First-principles data

HISS run on a Si vacancy near the interface of SiO2 on relaxed Si0.5Ge0.5(001), 8.9 Å into the Si0.5Ge0.5 from interface 2, at a site bonded to 2 Ge + 2 Si (remark: one site in one model; shallow levels aren't counted) finished: stable charge with the Fermi level at the VBM of Si0.5Ge0.5 = 1 e, stable charge with the Fermi level at the CBM of Si0.5Ge0.5 = -2 e